Q: What does DFT (r2SCAN) give for Cl at the (210)[001] Σ5 STGB of bcc W (solute coverage 1.11 atoms/nm²) (remark: this method missed its lab check)?
A: The segregation energy from its most stable site in bulk W (negative if bound) (most stable site) is -3.38 eV.